When InMgRbBr6 [P-31c] is calculated with r2SCAN+rVV10 shifted to the HSE06 gap, the refractive index at 589 nm (across c) is 1.83 and the refractive index at 589 nm (along c) is 1.80.
When GaCrV2O6 [R3] is calculated with r2SCAN+U shifted to the HSE06 gap, the refractive index at 589 nm (across c) is 2.32 and the refractive index at 589 nm (along c) is 2.27.
We ran r2SCAN+rVV10 shifted to the HSE06 gap on UTl2O2S2 [C2/m] and found that its refractive index at 589 nm (at 56° from c) is 2.60, its refractive index at 589 nm (at 26° from a) is 2.82 and its refractive index at 589 nm (along b) is 2.94.
We ran r2SCAN shifted to the HSE06 gap on HfSc2CaS6 [R3] and found that its refractive index at 589 nm (across c) is 2.76 and its refractive index at 589 nm (along c) is 2.79.
When ordered PbSe0.25S0.75 [Cmmm] is calculated with r2SCAN+rVV10 shifted to the HSE06 gap, the refractive index at 589 nm (along a) is 4.72, the refractive index at 589 nm (along b) is 4.72 and the refractive index at 589 nm (along c) is 4.73.
When ULaBa2O6 [R-3] is calculated with r2SCAN+U shifted to the HSE06 gap, the refractive index at 589 nm (across c) is 2.03 and the refractive index at 589 nm (along c) is 2.00.
We ran r2SCAN+rVV10 shifted to the HSE06 gap on Cs3YU2Se6 [C2/m] and found that its refractive index at 589 nm (at 22° from b) is 1.96, its refractive index at 589 nm (at 23° from a) is 2.13 and its refractive index at 589 nm (nearly perpendicular to the ab plane) is 2.27.
When BiRbCs2Cl6 [P2_1/c] is calculated with r2SCAN shifted to the HSE06 gap+SOC, the refractive index at 589 nm (at 23° from a) is 1.81, the refractive index at 589 nm (at 11° from c) is 1.82 and the refractive index at 589 nm (along b) is 1.82.
We ran r2SCAN+U+rVV10 shifted to the HSE06 gap on VUKCl6 [P-31c] and found that its refractive index at 589 nm (across c) is 1.76 and its refractive index at 589 nm (along c) is 1.70.
We ran r2SCAN shifted to the HSE06 gap on NpSc6O12 [R-3] and found that its refractive index at 589 nm (across c) is 2.13 and its refractive index at 589 nm (along c) is 2.07.
We ran r2SCAN shifted to the HSE06 gap on RhVO4 [Pnc2] and found that its refractive index at 589 nm (along a) is 3.68, its refractive index at 589 nm (along b) is 4.72 and its refractive index at 589 nm (along c) is 3.68.
We ran r2SCAN shifted to the HSE06 gap on AuSbO4 [Cc] and found that its refractive index at 589 nm (along b) is 2.89, its refractive index at 589 nm (at 22° from c) is 3.05 and its refractive index at 589 nm (at 50° from a) is 3.53.
When Na2NpTeO7 [Ama2] is calculated with r2SCAN shifted to the HSE06 gap, the refractive index at 589 nm (along a) is 1.93, the refractive index at 589 nm (along b) is 1.95 and the refractive index at 589 nm (along c) is 1.93.
When Ca2Sb2O2Se3 [C2/m] is calculated with r2SCAN shifted to the HSE06 gap, the refractive index at 589 nm (at 6° from c) is 2.47, the refractive index at 589 nm (along b) is 5.36 and the refractive index at 589 nm (nearly perpendicular to the bc plane) is 5.12.
When Cu3CeRb2F12 [Cm] is calculated with r2SCAN shifted to the HSE06 gap, the refractive index at 589 nm (at 45° from c) is 1.59, the refractive index at 589 nm (along b) is 1.62 and the refractive index at 589 nm (at 12° from a) is 1.63.
When NbCs2Br2Cl4 [I4/mmm] is calculated with r2SCAN+rVV10 shifted to the HSE06 gap, the refractive index at 589 nm (across c) is 1.78 and the refractive index at 589 nm (along c) is 1.70.